Computed values

| crystal | space group | system | theory | remark | result |
|---|---|---|---|---|---|
| GaN(10-10) with 1 ML OH atop surface Ga and 1 ML H atop surface N (one per site) | - | band of the antisymmetric Ga-N stretch of NH bonded to three Ga (mixed with the Ga-O stretch of OH bonded to Ga; 11 modes per cell), simulation cell of 1.0 nm² | r2SCAN+rVV10 | - | average length of the bonds undergoing the stretching vibration 1.946 Å; k∥ (Cartesian, interatomic, along the bond) 8.9 eV/Å² |
| monolayer of NbOI2-type TaOFCl (Cl and F on alternate bridges, with the metals paired across Cl) | - | polar input structure, geometry optimized | r2SCAN+rVV10 | not checked against measurements; it has no polar well | Ta–O bond length at 6-coordinated Ta 1.92 Å; Ta–F bond length at 6-coordinated Ta 2.10 Å; Ta–Cl bond length at 6-coordinated Ta 2.43 Å |
| one F atom replacing one O atom in a-InGaZnO4 at a reduced density of 5.24 g/cm³ | - | - | HSE06 (relaxed in HSE06) | a learned potential made the glass; not checked against measurements | standard deviation over sites of the Fermi level, counted upwards from the conduction band minimum, at which the ion takes two electrons and parts into a neutral O vacancy and a distant ion (charge +1) 0.19 eV |
| amorphous gallium-zinc oxide (1:1 Ga:Zn) | - | O atom (bonded to 2 Ga and 2 Zn; 2.59 Å from the defect) at an O vacancy (charge +2; the missing O was bonded to 2 Ga and 1 Zn; nearest metals Ga at 1.8 Å, Zn at 2.5 Å, Ga at 2.6 Å, Ga at 2.7 Å and Ga at 3.4 Å) | LAK on r2SCAN geometries | such values missed their lab check; a learned potential made the glass; includes a lasting rearrangement of the glass | ¹⁷O quadrupole coupling constant (C_Q) -3.94 MHz |
| zircon-type hafnium orthosilicate | - | nitrogen in an interstitial position (N_i) | hybrid DFT (HSE06) | the guest may have taken a host atom's site; this charge state isn't settled | shortest N–O bond length, q = +5 1.22 Å |
| WHF5 + AlH3 → WH2F4 + AlH2F (gas-phase ligand exchange) | - | - | r2SCAN-D4//ωB97X-D3(BJ) | not checked against measurements; one step's saddle wasn't found in DFT | H(TS) − ΣH(isolated starting reactants) at 298 K for step 2 of 2 on the singlet path -146.9 kJ mol⁻¹ |
| gaseous AsCl3 | - | name: arsenic trichloride | binary-encounter-Bethe (BEB) theory on G0W0 levels//ωB97X-D3(BJ) | not checked against measurements | total ionisation cross section σ_ion for 12 eV electrons 0.175 Å²; total ionisation cross section σ_ion for 15 eV electrons 1.96 Å²; total ionisation cross section σ_ion for 20 eV electrons 5.47 Å²; total ionisation cross section σ_ion for 30 eV electrons 10.0 Å²; total ionisation cross section σ_ion for 50 eV electrons 13.4 Å²; total ionisation cross section σ_ion for 70 eV electrons 13.8 Å² |
| the reaction RuCl2(CO)3* → RuCl2(CO)2* + CO* on Al-terminated RuAl(100) precovered with 3.7 C2H5 per nm² | - | 1.07 nm² cell | harmonic transition-state theory on optB88-vdW//rev-vdW-DF2 | the same calculation in rev-vdW-DF2 missed its lab check on clean surfaces' barriers; may be too fast, as any rise to the separated fragments isn't counted | log10 γ (reaction probability per gas-phase collision with the surface, no blocking by the layer, 300 °C) 0.0 |
| fluorinated wurtzite ZnO(10-10) with 11.9 F per nm² | - | surface Zn atom (bonded to H, 2 F and 2 O; 0.9 Å below the adsorbate-free surface's top heavy atom) beside reacted B2H6 (rearranged), coverage 0.75 × 10¹⁴ cm⁻² | HSE06 ΔSCF on r2SCAN+rVV10 geometries | its lab check passed, but had no case like this; the surface is metastable, as it has a lower form; its calibration, in a metal, may not carry over; other products may be lower | Zn 2p3/2 binding energy (referenced to the vacuum level of the adsorbate-free surface, calibrated to one measured line) 1028.78 eV |
| amorphous indium-zinc oxide (1:5 In:Zn) | - | O atom (bonded to 4 Zn; 3.12 Å from the defect) at an O vacancy (charge +2; the missing O was bonded to 4 Zn; nearest metals Zn at 2.2 Å, Zn at 2.2 Å, Zn at 2.3 Å, Zn at 2.6 Å and In at 2.9 Å) | DFT (r2SCAN) | not checked against measurements; a learned potential made the glass; without the cell's charged background, about 0.2 eV higher per unit of positive charge; with the core hole its sign may differ | initial-state O 1s core-level shift (CLS) from the mean O binding energy in the defect-free film 0.35 eV; O 1s binding energy shift without final-state effects, relative to the same atom in the absence of the defect 0.03 eV |
| uncovered (110) face of tungsten | - | surface W atom (bonded to 10 W, and to In of the adsorbate; level with the adsorbate-free surface's top heavy atom; one of 3 alike) beside reacted InCl3 (split into In (on W) and 3 × Cl (on W)), coverage 0.88 × 10¹⁴ cm⁻² | RPBE ΔSCF on r2SCAN+rVV10 geometries | its lab check passed, but had no case like this; other products may be lower | binding energy of the W 4f7/2 photoemission line (zero at the Fermi level, calibrated using one measured line) 31.02 eV; W 4f7/2 chemical shift referenced to the substrate's own W 4f7/2 line -0.37 eV |
| V_O near the Al2O3/Si(001) interface | - | bottom Si(001)/a-Al2O3 interface #2, 2.3 Å into the a-Al2O3, site bonded to 3 Al | DFT (r2SCAN) | one site in one model; shallow levels aren't counted; a lower structure may be missing | stable charge state throughout the Si band gap 2 e |
| amorphous indium-zinc oxide (2:1 In:Zn) | - | Zn atom (bonded to 4 O; 3.90 Å from the defect) at an O vacancy (charge +2; the missing O was bonded to 2 In and 1 Zn; nearest metals In at 2.4 Å, Zn at 2.6 Å, In at 2.8 Å, In at 3.0 Å and In at 3.1 Å) | DFT (r2SCAN) | not checked against measurements; a learned potential made the glass; without the cell's charged background, about 0.2 eV higher per unit of positive charge; with the core hole its sign may differ | initial-state Zn 1s core-level shift (CLS) from the mean Zn binding energy in the defect-free film -0.29 eV; Zn 1s binding energy shift without final-state effects, relative to the same atom in the absence of the defect -0.21 eV |
| HCOO* on tmm-precovered Ru(0001) (2.9 tmm/nm²) | - | 1.02 nm² cell, tmm: trimethylenemethane | rev-vdW-DF2 | - | net Bader charge of the adsorbate -0.65 e; work function change upon adsorption, ΔΦ -0.04 eV; wavenumber of the stiffest harmonic adsorbate mode 2926 cm-1 |
| amorphous Ni45Al30C25 (a-Ni45Al30C25) | - | structure obtained by quenching the liquid | LDA on PBEsol geometries | some light atoms bonded to each other; not fully relaxed; a learned potential made the glass | electronic density of states at the Fermi energy 0.35 states/(eV atom) |
| clean Si(001)-2×1 | - | gain peak (mostly the Si-H stretch of SiH bonded to B, C and two Si) in the infrared difference spectrum (after less before, reacting groups only, field normal to the surface, 20 cm-1 line width) of the step BH3(g) → BH2* + H* (at the two atoms of one dimer (bare Si and bare C)), 2.4 nm² cell | r2SCAN+rVV10 | the product may have lower forms | vibrational frequency in the harmonic approximation 2098 cm-1 |
| monoclinic ZrO2 | P21/c | Ti on Zr's site next to interstitial O, charge -1, spin 1/2, about C1 symmetry, nucleus: Zr with 7 O at 2.06 to 2.28 Å, 3.2 Å from the atom with the most spin | hybrid DFT (HSE06) | this charge is never the stable one; the isotropic part is numerically unsure by about 3 MHz; the isotropic part lacks core polarization | smallest-magnitude principal value of the ⁹¹Zr hyperfine tensor 6.19 MHz; ⁹¹Zr principal hyperfine coupling constant of intermediate magnitude 6.40 MHz; largest-magnitude principal value of the ⁹¹Zr hyperfine tensor 7.04 MHz |
| V_O+H complex in a-InSnO with In:Sn = 9:1 | - | averaged over sites | HSE06 (relaxed in HSE06) + transition-state theory with r2SCAN prefactors | a learned potential made the glass; not checked against measurements; in r2SCAN it would probably ionise first at most sites | order of magnitude (log10) of the per-second rate of the lowest-barrier H hop among the metals at 100 °C, charge state +1 -5.9; order of magnitude (log10) of the per-second rate of the lowest-barrier H hop among the metals at 250 °C, charge state +1 -0.5; order of magnitude (log10) of the per-second rate of the lowest-barrier H hop among the metals at 400 °C, charge state +1 2.5 |
| Ga_Hf defect near the interface between amorphous HfO2 and the amorphous InGaZn4O7 beneath it | - | a-HfO2 side, 0.4 Å from interface 2, site with 7 O nearest neighbors | TASK | one site in one model; involves a charge at which the stack's own anions bond to each other; the same calculation in HSE06 missed its lab check | +1/-1 trap level above the valence band edge of amorphous InGaZn4O7 0.50 eV |
| reaction AlH3(N(CH3)3)* → AlH2(N(CH3)3)* + H* on Al/Sc-terminated Al3Sc(111) precovered with 5.2 I per nm² | - | A = 1.16 nm² | harmonic transition-state theory on rev-vdW-DF2 | this method missed its lab check on clean surfaces' barriers; the layer rearranges into a higher form than its reference, and a lower one may exist; may be too fast, as any rise to the separated fragments isn't counted | log10 kf(200 °C) in s⁻¹ 10.2; log10 kf(300 °C) in s⁻¹ 10.6; log10 kf(400 °C) in s⁻¹ 10.8 |
| Ni2Al3 | P-3m1 | boron in an interstitial position (B_i), host Ni forced off its site and replaced there by B, exposed to 1 bar B2H6 + 1 bar H2, compound formation suppressed | PBEsol on rescaled r2SCAN geometries | not checked against measurements; the lowest interstitial has a host atom off its site, which may take a high barrier to reach; in the undisturbed crystal it would dissolve less, bind to vacancies more strongly and perhaps move faster | base-10 logarithm of the solid solubility of boron at 100 °C in atoms per matrix atom -13.8; base-10 logarithm of the solid solubility of boron at 400 °C in atoms per matrix atom -4.9 |
| alpha-aluminium oxide | - | carbon–carbon complex (CO–CO), charge 0, spin 1, about C1 symmetry, nucleus: Al with 5 O at 1.87 to 2.02 Å and 1 C at 1.97 Å, 2.78 Å from the atom with the most spin | DD-PBE0 on HSE06 geometries | - | ²⁷Al quadrupolar coupling constant -8.05 MHz; ∫(ρ↑ − ρ↓) dV over the atom's Voronoi cell 0.066 electrons |
| a-HfO2 functionalized with OH at 6.7 groups/nm² | - | surface O atom (bonded to H and Hf, and to Al of the adsorbate; accepting an H bond from O; 2.0 Å below the adsorbate-free surface's top heavy atom) beside the adsorbed product of the step O-H* + AlMe2(OiPr) → O-AlMe(OiPr)* + CH4, coverage 0.84 × 10¹⁴ cm⁻² | r2SCAN+rVV10 | one small patch, and a learned potential made the glass; the product may have lower forms | internuclear distance of the oxygen-hydrogen bond 0.97 Å; internuclear distance of the oxygen-hafnium bond 2.26 Å; r(O_surf–Al_ads) 1.84 Å; hydrogen-bond distance to the H of the donor O–H group 2.15 Å |
| amorphous indium gallium zinc oxide with an atomic ratio of In:Ga:Zn = 2:1:3 | - | O atom (bonded to 2 Ga and 2 Zn; 3.99 Å from the defect) at an O vacancy holding one H (charge -1; as H on metal; the missing O was bonded to 2 In, 1 Ga and 1 Zn; nearest metals In at 1.8 Å, In at 2.2 Å, Ga at 2.4 Å, Zn at 2.8 Å and Zn at 3.4 Å) | LAK on r2SCAN geometries | such values missed their lab check; a learned potential made the glass; it may ionize in a larger cell; metals trap two of the electrons, and in HSE06 such forms are almost never as stable as charge +1; includes a lasting rearrangement of the glass | ¹⁷O quadrupole coupling constant (C_Q) 2.03 MHz |
| Ge(100)-(2×1), with one H on each dimer atom | - | reaction Ge-H* + SiH2Cl2 → Ge-Cl* + SiH3Cl (ligand's swap with surface hydrogen), 1.28 nm² cell | RPBE//r2SCAN+rVV10 | not checked against measurements | adsorption energy before reaction, E(adsorbed) − E(separated) 0.26 eV; energy of reaction between isolated reactants and isolated products 0.16 eV; reaction energy from separated reactants to adsorbed products, before desorption 0.30 eV; product desorption energy -0.14 eV |
| a free-standing (101) film of 6 cation layers cut from tetragonal (P42/nmc) Hf0.5Zr0.5O2 | - | indexed on a 3.6 × 3.6 × 5.2 Å cell, Hf and Zr in alternate planes, bare, doped with 2 Nd for Hf and 1 O vacancy per 45 Å² cell, dopants in the outermost cation layer | r2SCAN+rVV10 | this method missed its lab check; the doped film is only metastable; includes the doped film's leaving its phase with the dopants in the middle | E_seg relative to the middle of the film (negative means favorable) -0.594 eV per Nd |
| AlCl3 adsorbed on Al/Ni-terminated NiAl(110) precovered with 2.4 dmap per nm² | - | 1.64 nm² cell, dmap: 1-dimethylamino-2-propoxide | rev-vdW-DF2 | the layer has a lower arrangement that the search missed | shortest adsorbate-to-substrate Al–Ni bond distance 2.48 Å; shortest Al(adsorbate)–Al(surface) bond length 3.00 Å; shortest adsorbate-to-substrate Cl–Al bond distance 2.39 Å; largest Al-Cl bond length inside the adsorbate 2.59 Å |
| Mg3CdTe4 | P-43m | lithium-for-magnesium substitution (LiMg), alloy with an ordered atomic arrangement | r2SCAN+rVV10 with HSE06 band edges | this method missed its lab check | most positive stable charge state 1 e; minimum stable charge q_min -1 e |
| Al7BN8 | Cm | iridium-for-boron substitution (IrB), alloy with an ordered atomic arrangement | DFT (r2SCAN) | - | shortest Ir–N bond length, q = -3 2.19 Å; Ir displacement from the ideal lattice site, charge state -3 0.58 Å; shortest Ir–N bond length, q = -4 2.22 Å; Ir displacement from the ideal lattice site, charge state -4 0.77 Å |
| β-Ga2O3 | C2/m | Hf on Ga's site next to Mg on Ga's site, charge +1, spin 1/2, on the Ga site with 6 O at a mean 2.00 Å and the Ga site with 6 O at a mean 2.00 Å, about C1 symmetry, nucleus: Mg with 6 O at 1.98 to 2.12 Å, part of the defect, 2.12 Å from the atom with the most spin | r2SCAN on HSE06 geometries | - | ∫(ρ↑ − ρ↓) dV over the atom's Voronoi cell -0.004 electrons |
| anosovite-type tritantalum pentanitride | - | cadmium-for-tantalum substitution (CdTa), 8f position, CN = 6 (N), average neighbour distance 2.09 Å | DD-RSH-CAM | this charge state isn't settled | shortest Cd–N bond length, q = +3 2.11 Å; Cd displacement from the ideal lattice site, charge state +3 0.16 Å; shortest Cd–N bond length, q = +1 2.07 Å; Cd displacement from the ideal lattice site, charge state +1 0.06 Å; shortest Cd–N bond length, q = 0 2.07 Å; Cd displacement from the ideal lattice site, charge state 0 0.05 Å |
| gas-phase SiH2Cl2 activation by Pt(CH3)2(CO) through oxidative addition to yield Pt(SiH2Cl)(CH3)2Cl(CO) | - | - | PBE0-D3(BJ)//ωB97X-D3(BJ) | the same calculation in ωB97M-V missed its lab check on activation energies | H(TS) − H(separated reactants) at 298 K on the singlet (S = 0) surface -24.9 kJ mol⁻¹ |